First-principles data

AsO8SbSc2 [Cmmm]
functional: r²SCAN
average volume per atom: 11.2 Å^3/atom

carbon diselenide [P4_2/mnm]
functional: HSE06+D3
remark: doubtful
reciprocal of the direction-averaged inverse hole effective mass: 0.932 m0

HfO6Sr2Ti [P4mm]
functional: PBEsol
remark: doubtful
reciprocal of the direction-averaged inverse hole effective mass: 1.354 m0

MnPd6Rh2 [C2/m]
functional: SevenNet-0 (machine-learned potential)
remark: not the ground state
bulk modulus B0: 155 GPa

Al4Co3Cu [P4/mmm]
functional: PBEsol+SOC
electronic DOS in a window of about ±0.2 eV centered on the Fermi energy: 0.391 states/eV per atom

S2Se4TiZr2 [P3m1], ε_biax = -1% in the (0001) plane
functional: vdW-DF3-opt1
electronic DOS in a window of about ±0.2 eV centered on the Fermi energy: 0.173 states/eV per atom

LaPdSi2 [Cmcm]
functional: r2SCAN+SOC
formation energy: -0.90 eV/atom

ditantalum silicide [I4/mcm], uniaxial strain ∥ [100]: -1.6%
functional: r²SCAN
electronic DOS in a window of about ±0.2 eV centered on the Fermi energy: 0.496 states/eV per atom
energy relative to the unstrained structure: 3.298 meV per atom
stress along the uniaxial loading direction (positive for tension): -4.064 GPa

C2P2Ti3V [P-3m1], uniaxial strain ∥ [0001]: +3.6%, transverse dimensions constant
functional: r²SCAN
mean nearest-neighbour distance: 2.243 Å
shortest V–neighbor distance in the first coordination shell: 2.129 Å
d_max from V to its first coordination shell: 2.129 Å

B2Co3Ga2 [Cmmm]
functional: MACE-MPA-0 (machine-learned potential)
lowest ω_opt(Γ) (< 0 if imaginary): 81.02 cm^-1

AsNbPTa [Cm]
functional: r²SCAN
length of lattice vector a: 12.05 Å
length of lattice vector b: 3.391 Å
lattice parameter c: 6.788 Å
ρ: 9.469 g/cm^3
mean nearest-neighbour distance: 2.552 Å
interaxial angle β in the conventional cell: 106.2 °

Cu2Fe [Fmmm]
functional: GAM
remark: not the ground state
electronic DOS in a window of about ±0.4 eV centered on the Fermi energy: 1.200 states/eV per atom
largest atomic spin magnetic moment: 2.724 Bohr magnetons